Calculated properties

* Ba2PbZr3O9 (No. 5), +1.2% (100) biaxial strain: DFT-PBEsol (remark: doubtful) hole mass (harmonic mean over directions) 1.435 m_e
* CsBiSSe (No. 160), -0.8% (0001) biaxial strain: DFT-r2SCAN (remark: doubtful) hole mass (harmonic mean over directions) 0.718 m_e
* Na5AgAs2S8 (No. 6), under uniaxial strain of +1.5% in the [010] direction: DFT-r2SCAN (remark: doubtful) hole mass (harmonic mean over directions) 3.053 m_e
* Mg2SO4 (No. 13): DFT-r2SCAN hole mass (harmonic mean over directions) 0.482 m_e
* SrPbHf2O6 (P4/mmm): rev-vdW-DF2 (remark: doubtful) hole mass (harmonic mean over directions) 1.518 m_e
* ScInN2 (P3m1), -2.4% uniaxial strain along [0001]: r²SCAN+rVV10 hole mass (harmonic mean over directions) 0.610 m_e
* InBr3, sheet: DFT-HSE06 (remark: doubtful) hole mass (harmonic mean over directions) 0.930 m_e
* CTe2 (No. 62): r²SCAN+D3(BJ) hole mass (harmonic mean over directions) 0.620 m_e
* C3H12BN (No. 160), 3 GPa: rVV10 hole mass (harmonic mean over directions) 2.520 m_e
* BaSrHfS4 (Cmmm), +1% biaxial strain in the (001) plane, other dimensions held: BLYP (remark: doubtful) hole mass (harmonic mean over directions) 0.885 m_e
* Sn2MgO3 (No. 31): BLYP hole mass (harmonic mean over directions) 0.592 m_e
* C18H10Cl2O2S2 (No. 2), 2 GPa: rVV10 hole mass (harmonic mean over directions) 3.554 m_e
* SiSe2 (No. 122), 6 GPa: rSCAN hole mass (harmonic mean over directions) 0.417 m_e
* C10H6S2 (No. 2): r²SCAN+D3(BJ)-ATM (remark: doubtful) hole mass (harmonic mean over directions) 2.920 m_e
* AgAlSnO4 (No. 82): DFT-r2SCAN (remark: doubtful: the gap is so narrow that the bands may be inverted) hole mass (harmonic mean over directions) 3.251 m_e
* LiVSe2 (No. 160), +1.5% (0001) biaxial strain: DFT-r2SCAN hole mass (harmonic mean over directions) 1.194 m_e, energy relative to the unstrained cell 4.175 meV/atom, mean in-plane stress, positive in tension 2.578 GPa